We ran DFT-HSE06 on an O vacancy with added N near the interface of orthorhombic Hf0.5Zr0.5O2(100) on amorphous SiO2 (0.7 Å into the orthorhombic Hf0.5Zr0.5O2 from interface 1) (remark: one site in one model; includes a wider rearrangement of the stack; this method missed its lab check) and found that its transition level above valence band of orthorhombic Hf0.5Zr0.5O2 (+3/+1) is 2.45 eV and its transition level above valence band of orthorhombic Hf0.5Zr0.5O2 (+1/-1) is 2.87 eV.